{"formula": "a single Mg adatom at a close-packed step of Pt(100)", "xc": "PBEsol", "remark": "the same calculation in r2SCAN+rVV10 missed its lab check on barriers", "upper-terrace diffusion barrier (hopping) [eV]": 0.750, "step-edge diffusion barrier (hopping along the step's foot) [eV]": 0.454, "E_hop for descent over the step (from the upper edge) [eV]": 0.922, "Ehrlich–Schwoebel barrier for hopping (step-descent saddle energy minus terrace saddle energy) [eV]": 0.285, "activation energy for step descent via the exchange mechanism, starting at the upper edge [eV]": 1.228, "Ehrlich-Schwoebel (ES) barrier, exchange mechanism, as descent saddle minus terrace saddle [eV]": 0.592}
{"formula": "single Ti adatom at a densely packed step edge of Nb(110)", "xc": "r²SCAN+rVV10", "remark": "this method missed its lab check on barriers; functionals disagree on its spin; the slab's magnetism may be an artefact", "upper-terrace diffusion barrier (hopping) [eV]": 0.115, "step-edge diffusion barrier (hopping along the step's foot) [eV]": 0.239, "E_hop for descent over the step (from the upper edge) [eV]": 1.159, "Ehrlich–Schwoebel barrier for hopping (step-descent saddle energy minus terrace saddle energy) [eV]": 1.048, "activation energy for step descent via the exchange mechanism, starting at the upper edge [eV]": 0.546, "Ehrlich-Schwoebel (ES) barrier, exchange mechanism, as descent saddle minus terrace saddle [eV]": 0.436}
{"formula": "isolated Au adatom at the B-type step (triangular microfacet) on Re(0001)", "xc": "PBEsol", "remark": "the same calculation in r2SCAN+rVV10 missed its lab check on barriers", "upper-terrace diffusion barrier (hopping) [eV]": 0.195, "step-edge diffusion barrier (hopping along the step's foot) [eV]": 0.541, "E_hop for descent over the step (from the upper edge) [eV]": 0.141, "Ehrlich–Schwoebel barrier for hopping (step-descent saddle energy minus terrace saddle energy) [eV]": -0.060}
{"formula": "a single Al adatom at an A step (with a square microfacet) of Rh(111)", "xc": "PBEsol", "remark": "the same calculation in r2SCAN+rVV10 missed its lab check on barriers", "upper-terrace diffusion barrier (hopping) [eV]": 0.196, "step-edge diffusion barrier (hopping along the step's foot) [eV]": 0.604, "E_hop for descent over the step (from the upper edge) [eV]": 0.481, "Ehrlich–Schwoebel barrier for hopping (step-descent saddle energy minus terrace saddle energy) [eV]": 0.421, "activation energy for step descent via the exchange mechanism, starting at the upper edge [eV]": 0.460, "Ehrlich-Schwoebel (ES) barrier, exchange mechanism, as descent saddle minus terrace saddle [eV]": 0.400}
{"formula": "single Fe adatom at a densely packed step edge of Ta(110)", "xc": "PBEsol", "remark": "the same calculation in r2SCAN+rVV10 missed its lab check on barriers", "upper-terrace diffusion barrier (hopping) [eV]": 0.520, "step-edge diffusion barrier (hopping along the step's foot) [eV]": 0.496, "Ehrlich–Schwoebel barrier for hopping (step-descent saddle energy minus terrace saddle energy) [eV]": 0.893, "activation energy for step descent via the exchange mechanism, starting at the upper edge [eV]": 0.496, "Ehrlich-Schwoebel (ES) barrier, exchange mechanism, as descent saddle minus terrace saddle [eV]": -0.072}
{"formula": "isolated Sn adatom at the B-type step (triangular microfacet) on Cu(111)", "xc": "RPBE", "remark": "the same calculation in r2SCAN+rVV10 missed its lab check on barriers", "upper-terrace diffusion barrier (hopping) [eV]": 0.037, "step-edge diffusion barrier (hopping along the step's foot) [eV]": 0.250, "E_hop for descent over the step (from the upper edge) [eV]": 0.492, "Ehrlich–Schwoebel barrier for hopping (step-descent saddle energy minus terrace saddle energy) [eV]": 0.439, "activation energy for step descent via the exchange mechanism, starting at the upper edge [eV]": 0.077, "Ehrlich-Schwoebel (ES) barrier, exchange mechanism, as descent saddle minus terrace saddle [eV]": 0.024}
{"formula": "single Bi adatom at a densely packed step edge of Al(100)", "xc": "r²SCAN+rVV10", "remark": "this method missed its lab check on barriers", "upper-terrace diffusion barrier (hopping) [eV]": 0.649, "step-edge diffusion barrier (hopping along the step's foot) [eV]": 0.376, "E_hop for descent over the step (from the upper edge) [eV]": 0.896, "Ehrlich–Schwoebel barrier for hopping (step-descent saddle energy minus terrace saddle energy) [eV]": 0.247, "activation energy for step descent via the exchange mechanism, starting at the upper edge [eV]": 1.069, "Ehrlich-Schwoebel (ES) barrier, exchange mechanism, as descent saddle minus terrace saddle [eV]": 0.421}
{"formula": "isolated Cu adatom at the B-type step (triangular microfacet) on Zr(0001)", "xc": "RPBE", "remark": "the same calculation in r2SCAN+rVV10 missed its lab check on barriers; the program warned about an electronic state; the slab's magnetism may be an artefact", "upper-terrace diffusion barrier (hopping) [eV]": 0.057, "step-edge diffusion barrier (hopping along the step's foot) [eV]": 0.234, "E_hop for descent over the step (from the upper edge) [eV]": 0.649, "Ehrlich–Schwoebel barrier for hopping (step-descent saddle energy minus terrace saddle energy) [eV]": 0.608, "activation energy for step descent via the exchange mechanism, starting at the upper edge [eV]": 0.377, "Ehrlich-Schwoebel (ES) barrier, exchange mechanism, as descent saddle minus terrace saddle [eV]": 0.336}